Calculated properties

indium arsenate (InAsO4) (Cmcm, No. 63), neutral missing In atom, 36-atom simulation cell by RS-DDH (remark: doubtful) → theoretical maximum gap around the Fermi energy 1.834 eV
GeSi3Sn2 (P3m1, No. 156), As dopant on a Sn site (site 1 of 4), 1 in every 12 substituted by r²SCAN → mean density of states in a window of roughly ±0.4 eV centred on EF 0.176 states/eV per atom
Bi2O10Se3 (C2/c, No. 15), Te dopant on a Bi site, 1 in every 4 substituted by HSE → cell length a 16.19 angstrom, cell parameter along the b axis 7.915 angstrom, unit-cell edge length c 8.069 angstrom, ⟨d⟩ from the doped site to its 7 NNs 2.421 angstrom, relative variation of the volume per atom 1.513 %
Sc6In2N (scandium indium nitride) (Fm-3m, No. 225), (111)-oriented surface, 15.4 Å thick layer by DFT-LDA → theoretical Eg 0.00 eV